Calculated properties

Q: What does DFT (PBEsol) give for Au₄SnSb (P4mm) (remark: without LO-TO splitting)?
A: The top optical phonon is 154 cm⁻¹.

Q: What does HISS give for Ga₄Al₄Se₇S (P3m1) (+1.5% equibiaxial strain in (0001))?
A: The calculated smallest direct gap is 1.997 eV.

Q: What does DFT (r2SCAN) give for Nb3W4Mo (P4/mmm) (-3% uniaxial strain along [110], other dimensions held)?
A: The reflectance at 589 nm is 58.07 %, the refractive index at 589 nm is 3.255, the extinction coefficient at 589 nm is 3.598, the refractive index at 193 nm is 1.250 and the extinction coefficient at 193 nm is 3.536.

Task: estimate the DFT (PBEsol) result for Ba3RhC3N3 (P63/m).
Answer: calculated smallest direct gap 1.089 eV

Q: What does OFR2 give for TaV3Cu2 (Pm)?
A: The density of states within about 0.4 eV of the Fermi level is 0.897 states/eV per atom.

Q: What does DFT (r2SCAN) give for ScGaN2 (R-3m) (remark: without LO-TO splitting)?
A: The top optical phonon is 657 cm⁻¹.

Task: estimate the DFT (r2SCAN) result for Y₃GaO₆ (Cmc2₁) (+0.8% [100] uniaxial strain).
Answer: energy relative to the unstrained cell 0.523 meV/atom and uniaxial stress, positive in tension 1.781 GPa

Task: estimate the DFT (PBEsol) result for MnNi3Pt (I4mm) (remark: not the ground state).
Answer: net moment 0.80 μB per atom

Task: estimate the PBEsol+DMFT result for VP (I41md).
Answer: calculated band gap 0.00 eV

Task: estimate the DFT (r2SCAN) result for MnFe (P3̄m1).
Answer: density of states within about 0.2 eV of the Fermi level 0.998 states/eV per atom

Q: What does DFT (r2SCAN) give for AgCo4Ni3 (C2/m)?
A: The net moment is 1.18 μB per atom.

Q: What does DFT (r2SCAN) give for LaCuGa₃ (I4mm) (+2% strain along the [110] axis, no transverse cell relaxation)?
A: The mean distance to the nearest neighbour is 2.594 Å, the shortest distance from Ga to its first shell of neighbours is 2.424 Å and the longest distance from Ga to its first shell of neighbours is 2.684 Å.